Relaxed structures from a DFT study of P on Ge's site next to Sn on Ge's site in Ge (Fd-3m)

They can include metastable forms and reference structures, such as a clean host or a free molecule. Learned potentials proposed many of the starting structures, and made any amorphous part.

A periodic cell (Ge254PSn, charge +1), relaxed in HSE06:
256
Lattice="-11.372 11.372 11.372 11.372 -11.372 11.372 11.372 11.372 -11.372" pbc="T T T"
Ge 7.11 7.108 -7.109
Ge 12.793 7.103 -7.105
Ge 9.946 9.951 -7.108
Ge 7.12 12.79 -7.119
Ge 8.531 5.687 -5.688
Ge 14.216 5.683 -5.684
Ge 5.691 8.533 -5.69
Ge 11.375 8.53 -5.687
Ge 8.532 11.374 -5.685
Ge 5.695 14.219 -5.694
Ge 7.111 4.265 -4.265
Ge 12.792 4.264 -4.265
Ge 4.271 7.112 -4.269
Ge 9.95 7.109 -4.266
Ge 12.793 9.948 -4.26
Ge 7.11 9.952 -4.265
Ge 4.272 12.795 -4.27
Ge 8.531 2.846 -2.841
Ge 2.836 2.868 -2.832
Ge 5.694 5.692 -2.849
Ge 11.373 5.688 -2.845
Ge 17.055 5.682 -2.839
Ge 8.531 8.531 -2.844
Ge 2.868 8.555 -2.85
Ge 5.696 11.381 -2.845
Ge 2.847 14.215 -2.846
Ge 2.84 19.9 -2.839
Ge 1.429 1.414 -1.395
Ge 7.112 1.421 -1.421
Ge 4.282 4.267 -1.423
Ge 9.952 4.266 -1.423
Ge 15.628 4.265 -1.422
Ge 1.45 7.148 -1.426
Ge 7.11 7.109 -1.421
Ge 12.792 7.108 -1.421
Ge 9.95 9.95 -1.42
Ge 4.278 9.966 -1.421
Ge 1.424 12.795 -1.423
Ge 7.112 12.797 -1.42
Ge 4.265 15.635 -1.421
Ge 1.422 18.474 -1.421
Ge 2.855 -0.012 0.027
Ge 8.532 -0.001 0.001
Ge 5.695 2.841 0.002
Ge 11.372 2.845 -0.002
Ge 17.048 2.844 -0.001
Ge 2.836 5.675 -0.024
Ge 8.531 5.684 -0.003
Ge 14.211 5.688 0.003
Ge 5.678 8.52 -0.003
Ge 11.372 8.529 0
Ge 2.844 11.375 -0.002
Ge 8.525 11.368 0
Ge 5.686 14.215 0
Ge 2.843 17.055 0.001
Ge 0.001 19.892 0.002
P 0.074 2.769 0.074
Ge 12.792 -1.421 1.421
Ge 18.492 -1.409 1.426
Ge -1.396 1.414 1.43
Ge 4.283 1.416 1.427
Ge 9.952 1.424 1.419
Ge 15.632 1.421 1.422
Ge 1.429 4.238 1.43
Ge 7.112 4.264 1.423
Ge 12.791 4.266 1.424
Ge 4.252 7.095 1.426
Ge 9.952 7.103 1.418
Ge 15.63 7.111 1.425
Ge 7.101 9.942 1.42
Ge 1.421 9.955 1.422
Ge -1.424 12.795 1.424
Ge 4.263 12.794 1.421
Ge 9.948 12.791 1.42
Ge 1.419 15.635 1.419
Ge -1.422 18.474 1.423
Ge 1.427 21.303 1.427
Ge 18.439 4.269 1.451
Ge -1.426 7.148 1.451
Ge 8.531 -2.845 2.844
Ge 14.218 -2.839 2.839
Ge 11.373 0.004 2.84
Ge 17.058 0.003 2.84
Ge 8.532 2.842 2.844
Ge 14.212 2.845 2.844
Ge -2.833 2.868 2.837
Ge -0.025 5.675 2.837
Ge 5.687 5.682 2.841
Ge 11.371 5.69 2.848
Ge 2.839 8.528 2.84
Ge 8.527 8.518 2.834
Ge -0.002 11.375 2.844
Ge 5.682 11.368 2.839
Ge 11.37 11.371 2.84
Ge -2.847 14.215 2.848
Ge 2.839 14.214 2.84
Ge 8.527 14.212 2.839
Ge 0.001 17.055 2.844
Ge -2.84 19.9 2.841
Ge 0.027 -0.012 2.855
Ge 5.696 -0.008 2.851
Ge 2.855 2.816 2.855
Ge 17.032 5.693 2.869
Ge -2.85 8.555 2.869
Ge 2.85 19.89 2.851
Ge 9.95 9.936 4.249
Ge 7.108 -4.266 4.266
Ge 4.268 -1.425 4.268
Ge 9.95 -1.415 4.258
Ge 15.639 -1.42 4.263
Ge 1.427 1.416 4.284
Ge 7.112 1.422 4.267
Ge 12.792 1.422 4.264
Ge -1.424 4.266 4.283
Ge 4.264 4.268 4.264
Ge 9.951 4.264 4.265
Ge 15.621 4.264 4.279
Ge -4.269 7.112 4.271
Ge 1.425 7.095 4.253
Ge 7.106 7.105 4.263
Ge 12.792 7.113 4.273
Ge 4.263 9.948 4.263
Ge -1.422 9.966 4.279
Ge -4.271 12.795 4.273
Ge 1.42 12.794 4.264
Ge 7.104 12.791 4.259
Ge -1.422 15.635 4.265
Ge 4.258 15.636 4.258
Ge 5.689 -2.846 5.69
Ge 11.377 -2.832 5.675
Ge 2.85 -0.008 5.697
Ge 8.531 -0.001 5.688
Ge 14.218 0.004 5.682
Ge 0.001 2.841 5.695
Ge 5.684 2.84 5.685
Ge 11.372 2.843 5.686
Ge -2.85 5.692 5.695
Ge 2.84 5.682 5.687
Ge 8.527 5.684 5.684
Ge 14.205 5.688 5.697
Ge -5.69 8.533 5.692
Ge -0.004 8.52 5.678
Ge 5.682 8.523 5.682
Ge 11.368 8.537 5.695
Ge 8.522 11.346 5.66
Ge -2.845 11.381 5.697
Ge 2.838 11.368 5.682
Ge -5.694 14.219 5.695
Ge 0 14.215 5.686
Ge 5.675 14.21 5.675
Ge 4.265 -4.266 7.109
Ge 9.95 -4.25 7.093
Ge 7.108 -1.423 7.109
Ge 12.796 -1.415 7.104
Ge -1.422 1.421 7.113
Ge 4.267 1.422 7.112
Ge 9.95 1.422 7.107
Ge -4.266 4.265 7.111
Ge 1.422 4.264 7.113
Ge 7.105 4.265 7.106
Ge 12.789 4.263 7.112
Ge -7.11 7.108 7.11
Ge -1.422 7.109 7.111
Ge 4.262 7.105 7.107
Ge 9.95 7.104 7.107
Ge 1.42 9.942 7.102
Ge 7.103 9.944 7.103
Ge -4.266 9.952 7.11
Ge -7.12 12.79 7.121
Ge -1.42 12.797 7.112
Ge 4.258 12.791 7.104
Ge 9.946 12.764 7.067
Ge 7.092 15.637 7.093
Ge 11.471 -5.617 8.46
Ge 2.844 -2.845 8.532
Ge 8.533 -2.841 8.533
Ge 0.001 -0.001 8.532
Ge 5.688 -0.001 8.532
Ge 11.374 0.004 8.527
Ge -2.842 2.846 8.532
Ge 2.843 2.842 8.532
Ge 8.527 2.842 8.527
Ge -5.688 5.687 8.531
Ge -0.003 5.684 8.532
Ge 5.684 5.684 8.528
Ge 11.369 5.684 8.531
Ge -2.845 8.531 8.531
Ge 2.833 8.518 8.527
Ge 8.522 8.52 8.523
Ge 5.659 11.346 8.522
Ge -5.685 11.374 8.533
Ge -0.001 11.368 8.525
Ge 11.347 11.378 8.54
Ge 8.459 14.116 8.46
Ge 2.839 14.212 8.528
Ge 9.948 4.262 9.949
Ge 9.948 9.932 9.949
Ge -7.108 9.951 9.947
Ge 1.419 12.791 9.949
Ge 7.067 12.764 9.946
Sn 9.96 -7.117 9.96
Ge 7.092 -4.25 9.95
Ge 4.258 -1.415 9.951
Ge 9.95 -1.413 9.95
Ge 1.419 1.424 9.952
Ge 7.107 1.422 9.951
Ge -1.424 4.266 9.953
Ge 4.265 4.264 9.952
Ge -4.267 7.109 9.951
Ge 1.417 7.103 9.952
Ge 7.106 7.104 9.951
Ge -1.421 9.95 9.951
Ge 4.249 9.936 9.951
Ge 8.539 11.378 11.347
Ge 5.675 -2.832 11.377
Ge 11.37 -2.834 11.371
Ge 2.839 0.003 11.373
Ge 8.527 0.004 11.375
Ge -0.002 2.845 11.373
Ge 5.686 2.843 11.372
Ge 11.37 2.842 11.37
Ge -2.845 5.688 11.373
Ge 2.847 5.69 11.372
Ge 8.53 5.683 11.369
Ge -5.688 8.53 11.376
Ge 0 8.529 11.372
Ge 5.695 8.537 11.369
Ge 2.84 11.371 11.37
Ge 8.459 -5.617 11.471
Ge 1.42 -1.421 12.793
Ge 7.104 -1.415 12.797
Ge 4.263 1.422 12.793
Ge -4.265 4.264 12.793
Ge 1.424 4.266 12.792
Ge 7.112 4.263 12.79
Ge -7.105 7.103 12.794
Ge -1.422 7.108 12.793
Ge 4.272 7.113 12.792
Ge -4.26 9.948 12.794
Ge 2.838 -2.839 14.219
Ge 5.682 0.004 14.219
Ge 2.844 2.845 14.212
Ge -5.684 5.683 14.216
Ge 0.002 5.688 14.211
Ge 5.696 5.688 14.206
Ge 4.263 -1.42 15.639
Ge 1.421 1.421 15.632
Ge -1.422 4.265 15.629
Ge 4.278 4.264 15.621
Ge 1.424 7.111 15.631
Ge -0.002 2.844 17.049
Ge 2.868 5.693 17.032
Ge 2.839 0.003 17.059
Ge -2.839 5.682 17.056
Ge 1.45 4.269 18.439
Ge 1.425 -1.409 18.493

A periodic cell (Ge254PSn, charge +1), relaxed in r2SCAN:
256
Lattice="-11.352 11.352 11.352 11.352 -11.352 11.352 11.352 11.352 -11.352" pbc="T T T"
Ge 7.096 7.096 -7.096
Ge 12.77 7.09 -7.092
Ge 9.928 9.932 -7.094
Ge 7.106 12.767 -7.106
Ge 8.515 5.677 -5.677
Ge 14.19 5.673 -5.673
Ge 5.681 8.518 -5.679
Ge 11.354 8.515 -5.676
Ge 8.517 11.354 -5.674
Ge 5.683 14.193 -5.683
Ge 7.097 4.257 -4.258
Ge 12.769 4.257 -4.257
Ge 4.263 7.099 -4.261
Ge 9.932 7.097 -4.258
Ge 7.096 9.935 -4.257
Ge 12.77 9.93 -4.252
Ge 4.264 12.772 -4.262
Ge 7.093 15.609 -4.253
Ge 4.254 18.447 -4.254
Ge 8.515 2.841 -2.836
Ge 2.832 2.862 -2.828
Ge 5.683 5.682 -2.844
Ge 11.352 5.678 -2.839
Ge 17.025 5.672 -2.833
Ge 2.863 8.541 -2.844
Ge 8.515 8.516 -2.839
Ge 14.19 8.512 -2.835
Ge 5.686 11.362 -2.839
Ge 2.841 14.19 -2.841
Ge 2.835 19.864 -2.834
Ge 1.429 1.408 -1.395
Ge 7.099 1.418 -1.418
Ge 4.274 4.259 -1.42
Ge 9.934 4.259 -1.42
Ge 15.6 4.257 -1.419
Ge 1.448 7.136 -1.423
Ge 7.097 7.096 -1.419
Ge 12.769 7.095 -1.418
Ge 4.27 9.949 -1.418
Ge 9.932 9.932 -1.417
Ge 1.42 12.772 -1.42
Ge 7.099 12.775 -1.417
Ge 4.256 15.608 -1.418
Ge 1.419 18.442 -1.418
Ge 2.85 -0.013 0.027
Ge 8.516 -0.001 0.001
Ge 5.684 2.836 0.002
Ge 11.351 2.84 -0.001
Ge 17.018 2.839 -0.001
Ge 2.832 5.666 -0.024
Ge 8.515 5.674 -0.002
Ge 14.185 5.678 0.003
Ge 5.667 8.505 -0.003
Ge 11.351 8.514 0
Ge 8.509 11.348 0
Ge 2.838 11.355 -0.001
Ge 5.675 14.19 0
Ge 2.838 17.025 0.002
Ge 0.001 19.857 0.002
P 0.076 2.761 0.077
Ge 7.098 -1.422 1.42
Ge 12.769 -1.418 1.419
Ge 18.458 -1.408 1.424
Ge -1.396 1.408 1.43
Ge 4.275 1.414 1.425
Ge 9.933 1.421 1.417
Ge 15.603 1.419 1.42
Ge 1.429 4.233 1.431
Ge 7.099 4.257 1.42
Ge 12.768 4.259 1.422
Ge 18.405 4.262 1.449
Ge -1.425 7.136 1.45
Ge 4.245 7.083 1.424
Ge 9.933 7.09 1.415
Ge 15.601 7.098 1.422
Ge 1.418 9.937 1.42
Ge 7.088 9.925 1.419
Ge -1.422 12.773 1.422
Ge 4.255 12.772 1.419
Ge 9.93 12.769 1.418
Ge 1.415 15.607 1.417
Ge -1.42 18.442 1.42
Ge 4.259 18.442 1.419
Ge 1.423 21.266 1.425
Ge 8.516 -2.84 2.84
Ge 14.192 -2.834 2.834
Ge 5.685 -0.008 2.846
Ge 11.352 0.004 2.835
Ge 17.027 0.003 2.835
Ge 8.516 2.837 2.839
Ge 14.186 2.84 2.84
Ge -2.83 2.862 2.833
Ge -0.025 5.666 2.833
Ge 5.676 5.672 2.836
Ge 11.35 5.679 2.843
Ge 2.834 8.514 2.835
Ge 8.511 8.503 2.829
Ge 5.671 11.348 2.834
Ge -0.003 11.355 2.84
Ge 11.349 11.351 2.836
Ge -2.843 14.19 2.843
Ge 2.833 14.189 2.835
Ge 8.511 14.187 2.835
Ge 0 17.025 2.839
Ge -2.835 19.864 2.836
Ge 2.845 19.855 2.846
Ge 0.025 -0.013 2.852
Ge 2.85 2.812 2.852
Ge 17 5.683 2.865
Ge -2.846 8.541 2.865
Ge 1.422 7.083 4.246
Ge 9.932 9.918 4.242
Ge 7.095 -4.258 4.259
Ge 4.259 -1.423 4.261
Ge 9.932 -1.412 4.251
Ge 15.61 -1.418 4.256
Ge 1.423 1.414 4.276
Ge 7.098 1.419 4.26
Ge 12.769 1.42 4.257
Ge -1.422 4.259 4.275
Ge 4.257 4.261 4.259
Ge 9.933 4.257 4.258
Ge 15.592 4.257 4.272
Ge -4.263 7.099 4.264
Ge 7.093 7.092 4.256
Ge 12.769 7.101 4.265
Ge -1.42 9.948 4.272
Ge 4.255 9.931 4.256
Ge -4.264 12.772 4.265
Ge 1.417 12.772 4.257
Ge 7.091 12.768 4.251
Ge -1.42 15.608 4.258
Ge 4.249 15.609 4.251
Ge 8.506 11.326 5.65
Ge 5.678 -2.841 5.68
Ge 11.356 -2.826 5.665
Ge 2.844 -0.008 5.687
Ge 8.515 -0.001 5.679
Ge 14.193 0.004 5.673
Ge 0 2.836 5.686
Ge 5.674 2.834 5.676
Ge 11.351 2.838 5.677
Ge -2.846 5.682 5.685
Ge 2.835 5.672 5.678
Ge 8.512 5.674 5.675
Ge 14.179 5.678 5.687
Ge -5.681 8.518 5.682
Ge -0.005 8.505 5.669
Ge 5.671 8.508 5.673
Ge 11.347 8.522 5.685
Ge 2.832 11.348 5.673
Ge -2.841 11.361 5.687
Ge -5.685 14.194 5.685
Ge -0.001 14.19 5.677
Ge 5.663 14.185 5.665
Ge 4.257 -4.258 7.097
Ge 9.932 -4.241 7.08
Ge 7.095 -1.42 7.097
Ge 12.773 -1.413 7.092
Ge -1.42 1.418 7.101
Ge 4.258 1.419 7.1
Ge 9.932 1.42 7.095
Ge 1.419 4.257 7.101
Ge 7.092 4.257 7.094
Ge 12.766 4.255 7.1
Ge -1.42 7.096 7.099
Ge 4.254 7.093 7.095
Ge 9.932 7.092 7.094
Ge -4.259 9.934 7.098
Ge 1.417 9.925 7.09
Ge 7.089 9.926 7.091
Ge 9.927 12.741 7.054
Ge -7.107 12.767 7.108
Ge -1.419 12.775 7.1
Ge 4.25 12.768 7.092
Ge 7.078 15.609 7.08
Ge 11.452 -5.604 8.443
Ge 8.441 14.089 8.443
Ge 8.517 -2.836 8.519
Ge 0 -0.001 8.518
Ge 5.677 -0.001 8.517
Ge 11.353 0.004 8.513
Ge -2.837 2.841 8.517
Ge 2.838 2.837 8.518
Ge 8.511 2.837 8.513
Ge -5.679 5.677 8.517
Ge -0.004 5.674 8.517
Ge 5.673 5.674 8.514
Ge 11.348 5.673 8.516
Ge -2.84 8.516 8.517
Ge 2.827 8.503 8.513
Ge 8.506 8.505 8.508
Ge -0.002 11.348 8.511
Ge 5.648 11.326 8.508
Ge -5.676 11.354 8.518
Ge 11.327 11.357 8.524
Ge 2.833 14.187 8.513
Sn 9.939 -7.103 9.941
Ge 7.078 -4.241 9.933
Ge 4.249 -1.412 9.934
Ge 9.931 -1.411 9.933
Ge 1.415 1.422 9.935
Ge 7.093 1.42 9.934
Ge -1.422 4.259 9.935
Ge 4.256 4.257 9.935
Ge 9.93 4.255 9.932
Ge -4.26 7.096 9.933
Ge 1.414 7.09 9.935
Ge 7.093 7.092 9.933
Ge -7.095 9.932 9.93
Ge -1.419 9.932 9.934
Ge 4.24 9.918 9.934
Ge 9.93 9.915 9.932
Ge 7.053 12.741 9.929
Ge 1.416 12.768 9.931
Ge 8.515 5.673 11.349
Ge 5.684 8.522 11.349
Ge 8.523 11.357 11.328
Ge 5.663 -2.826 11.357
Ge 11.35 -2.829 11.351
Ge 2.833 0.004 11.354
Ge 8.511 0.004 11.355
Ge -0.003 2.84 11.353
Ge 5.675 2.838 11.352
Ge 11.349 2.837 11.35
Ge -2.841 5.678 11.353
Ge 2.841 5.679 11.352
Ge -5.678 8.515 11.356
Ge -0.001 8.514 11.353
Ge 2.834 11.351 11.351
Ge 8.441 -5.605 11.453
Ge 1.417 -1.418 12.771
Ge 7.091 -1.413 12.774
Ge 4.255 1.42 12.771
Ge -4.259 4.257 12.771
Ge 1.42 4.259 12.77
Ge 7.099 4.255 12.767
Ge -1.42 7.095 12.771
Ge 4.264 7.101 12.77
Ge 2.832 -2.834 14.194
Ge 5.671 0.004 14.194
Ge 2.838 2.84 14.188
Ge -5.675 5.673 14.192
Ge 0.001 5.678 14.187
Ge 5.686 5.678 14.181
Ge 4.255 -1.418 15.612
Ge 1.418 1.419 15.605
Ge -1.421 4.257 15.601
Ge 4.271 4.257 15.594
Ge 1.421 7.098 15.603
Ge 2.834 0.003 17.029
Ge -0.003 2.839 17.019
Ge -2.835 5.672 17.026
Ge 2.863 5.683 17.002
Ge 1.448 4.262 18.406
Ge 1.422 -1.408 18.46
